First-principles data

| crystal | symmetry | functional | atomic volume [A^3/atom] |
|---|---|---|---|
| RhAuGa3 | C2/m | r²SCAN+D3(BJ) | 16 |